First-principles data

When BeV₂B₂ (P4/mbm) is calculated with DFT (r2SCAN), the shear modulus μ is 173 GPa and the elastic modulus (E) is 420 GPa. When VOCl (Pmmn) is calculated with r2SCAN+rVV10, the shear modulus μ is 29 GPa and the elastic modulus (E) is 71 GPa. We ran DFT (r2SCAN) on Zn₆Cu₆Ir₃Sc₂ (I4/mmm) and found that its shear modulus μ is 54 GPa and its elastic modulus (E) is 145 GPa. When Hg₃Zr₂Ge₂Te₂ (I4/mmm) is calculated with DFT (r2SCAN), the shear modulus μ is 26 GPa and the elastic modulus (E) is 64 GPa. We ran DFT-PBE on Fe₅Ta₄Si₃ (Amm2) and found that its shear modulus μ is 129 GPa and its elastic modulus (E) is 326 GPa. We ran DFT (r2SCAN) on Li2SrEuP2 (P-3m1) and found that its shear modulus μ is 41.3 GPa and its elastic modulus (E) is 97 GPa. We ran DFT-PBE on Na2ZnH4 (I-42d) and found that its shear modulus μ is 8.2 GPa and its elastic modulus (E) is 22 GPa. When antifluorite Na₂S (Fm3̄m) is calculated with DFT-PBE, the shear modulus μ is 18.1 GPa and the elastic modulus (E) is 45 GPa. When InPtEu (Pnma) is calculated with DFT (r2SCAN), the shear modulus μ is 27 GPa and the elastic modulus (E) is 74 GPa. When W2Mo2O11Cl2 (C2) is calculated with r2SCAN+rVV10, the shear modulus μ is 31.8 GPa and the elastic modulus (E) is 76.3 GPa. When Ta₄CAs₂N (P3̄m1) is calculated with DFT (r2SCAN), the shear modulus μ is 100 GPa and the elastic modulus (E) is 261 GPa. We ran DFT (r2SCAN) on Al₃ZnNi₂Sc₃ (P6̄2m) and found that its shear modulus μ is 58 GPa and its elastic modulus (E) is 147 GPa.